Simulation summary

harmonic transition-state theory on RPBE//rev-vdW-DF2 run on surface reaction Ir(CH2CHCH2)2_ads → Ir(CH2CHCH2)_ads + CH2CHCH2_ads over Ir(100) (remark: close to its periodic image, so may depend on the cell's size; an earlier saddle may be higher) finished: log₁₀ of the forward rate constant k_f (s⁻¹) at 200 °C = 8.3, log₁₀ of the forward rate constant k_f (s⁻¹) at 300 °C = 9.0, log₁₀ of the forward rate constant k_f (s⁻¹) at 400 °C = 9.5, log10 of the reverse rate constant in s⁻¹ at 300 °C, per site at unit coverages = 6.9
harmonic transition-state theory on RPBE//rev-vdW-DF2 run on the reaction Ru(tmm)(CO)3* → Ru(CO)3* + tmm* on Ru(10-15) precovered with 8.9 NH per nm², 1.69 nm² cell, tmm: trimethylenemethane (remark: no saddle, as the path falls straight to the products; may be too fast, as any rise to the separated fragments isn't counted; the reactant is unbound in this method, so this means little) finished: log₁₀ of the forward rate constant k_f (s⁻¹) at 200 °C = 12.2, log₁₀ of the forward rate constant k_f (s⁻¹) at 300 °C = 12.4, log₁₀ of the forward rate constant k_f (s⁻¹) at 400 °C = 12.4
harmonic transition-state theory on rev-vdW-DF2 run on step 1,3-cyclohexadiene* → cyclo[CH2CHCHCHCHCH]* + H* on Mo(110) bearing a precoverage of 2.9 (CH3)3CN per nm², 1.75 nm² cell, chd: 1,3-cyclohexadiene (remark: this method missed its lab check on clean surfaces' barriers; may be too fast, as any rise to the separated fragments isn't counted) finished: log₁₀ of the forward rate constant k_f (s⁻¹) at 200 °C = 10.8, log₁₀ of the forward rate constant k_f (s⁻¹) at 300 °C = 11.1, log₁₀ of the forward rate constant k_f (s⁻¹) at 400 °C = 11.4
harmonic transition-state theory on rev-vdW-DF2 run on adsorbed (CH3)2NNH2 splitting into adsorbed N(CH3)2 and NH2 on Rh(111) predosed with 1.9 (EtCp) per nm², 1.57 nm² surface supercell (remark: this method missed its lab check on clean surfaces' barriers; may be too fast, as any rise to the separated fragments isn't counted) finished: log₁₀ of the forward rate constant k_f (s⁻¹) at 200 °C = 10.7, log₁₀ of the forward rate constant k_f (s⁻¹) at 300 °C = 11.1, log₁₀ of the forward rate constant k_f (s⁻¹) at 400 °C = 11.5
harmonic transition-state theory on optB88-vdW//rev-vdW-DF2 run on the reaction Co(tmeda)Cl2* → Co(CH3N(CH2)CH2CH2N(CH3)CH3)Cl2* + H* on Si-terminated CoSi2(111), tmeda: tetramethylethylenediamine (remark: the same calculation in rev-vdW-DF2 missed its lab check on barriers; the barrier may be far too high, as the path may not begin at the reactant's lowest pose) finished: log₁₀ of the forward rate constant k_f (s⁻¹) at 200 °C = 0.8, log₁₀ of the forward rate constant k_f (s⁻¹) at 300 °C = 3.1, log₁₀ of the forward rate constant k_f (s⁻¹) at 400 °C = 4.7
harmonic transition-state theory on r2SCAN+rVV10//rev-vdW-DF2 run on the reaction SiH3N(CH3)2* → N(CH3)2* + SiH3* on Si-terminated C54-TiSi2(111) precovered with 4.4 CH3CH(CH3)O per nm², 1.36 nm² cell (remark: the same calculation in rev-vdW-DF2 missed its lab check on clean surfaces' barriers; the surface itself rearranges; the layer rearranges into a lower form than its reference; an adsorbed state may be short-lived; it may split as it lands; the layer has a lower arrangement that the search missed; counts from the reactant's rearranged layer; the top may be too high, as its layer is in a higher form than the reactant's; the search may have missed a lower arrangement of the layer; may be too fast, as any rise to the separated fragments isn't counted) finished: log₁₀ of the forward rate constant k_f (s⁻¹) at 200 °C = -21.9, log₁₀ of the forward rate constant k_f (s⁻¹) at 300 °C = -16.4, log₁₀ of the forward rate constant k_f (s⁻¹) at 400 °C = -12.5
harmonic transition-state theory on RPBE//rev-vdW-DF2 run on NH3* → NH2* + H* on D0₂₃-ZrAl3(110), Al-terminated finished: log₁₀ of the forward rate constant k_f (s⁻¹) at 200 °C = 3.1, log₁₀ of the forward rate constant k_f (s⁻¹) at 300 °C = 4.7, log₁₀ of the forward rate constant k_f (s⁻¹) at 400 °C = 5.9, log10 of the reverse rate constant in s⁻¹ at 300 °C, per site at unit coverages = -1.4, log10 of the reaction probability per gas-surface collision at 300 °C = -5.6
harmonic transition-state theory on r2SCAN+rVV10//rev-vdW-DF2 run on the reaction CH3CHCH* → CH3CCH* + H* on Al-terminated NiAl(100) (remark: the same calculation in rev-vdW-DF2 missed its lab check on barriers) finished: log₁₀ of the forward rate constant k_f (s⁻¹) at 200 °C = 10.3, log₁₀ of the forward rate constant k_f (s⁻¹) at 300 °C = 10.8, log₁₀ of the forward rate constant k_f (s⁻¹) at 400 °C = 11.2, log10 of the reverse rate constant in s⁻¹ at 300 °C, per site at unit coverages = 7.1